Calculated properties

crystal & symmetry & case & theory & remark & result \\
\hline
La$_{2}$Mg$_{4}$CoCu & Amm2, No. 38 & (001)-oriented surface, La termination above La and 2 Mg and, on the other side, 2 Mg termination above Cu & r²SCAN & - & average surface formation energy 0.88 J m-2; average tensile surface stress (τ$_{11}$ + τ$_{22}$)/2 0.8 N/m \\
BaPdIn$_{2}$Sn & I4mm, No. 107 & (112)-oriented surface, Sn termination above BaIn$_{2}$ & r²SCAN & - & work function 3.9 eV \\
MgNbF$_{6}$ & C2/m, No. 12 & (021)-oriented surface, half a plane of F termination above half a plane of Mg, F, half a plane of F and Nb & r²SCAN & - & sphere-integrated magnetic moment of the topmost niobium atoms 0.42 Bohr magnetons \\
zinc-blende aluminum arsenide & - & interstitial H atom & r²SCAN & - & metastable E(1+/0) - E$_{VBM}$ 1.32 eV; metastable E(0/1-) - E$_{VBM}$ 0.31 eV \\
Ba2SiSe4 & P21/m & Al on Si's site, in the growth that favours it most & r²SCAN+rVV10 with HSE06 band edges & further charges may be stable & formation energy E$_{f}$ of the defect with charge +1 for a Fermi level at the top of the valence band 0.41 eV; formation energy E$_{f}$ of the defect with charge 0 for a Fermi level at the top of the valence band 0.31 eV; formation energy E$_{f}$ of the defect with charge -1 for a Fermi level at the top of the valence band 1.27 eV \\
theta-aluminum oxide & - & interstitial H atom next to a Si-on-Al substitution & HSE & - & total spin moment for q = +2 0 Bohr magnetons; total spin moment for q = 0 0 Bohr magnetons \\
SrCuSbOSe2 & P21/m & V on Cu's site & r²SCAN with HSE06 band edges & further charges may be stable & E(1+/1-) - E$_{VBM}$ 1.35 eV; E$_{CBM}$ - E(1+/1-) 0.51 eV; E(1-/2-) - E$_{VBM}$ 1.73 eV; E$_{CBM}$ - E(1-/2-) 0.13 eV; E(2-/4-) - E$_{VBM}$ 1.79 eV; E$_{CBM}$ - E(2-/4-) 0.07 eV \\
ThOs$_{2}$B$_{2}$ & Fddd, No. 70 & (111)-oriented surface, Th termination above B & r²SCAN & - & Δz of surface Th (positive away from the slab center) -0.13 angstrom \\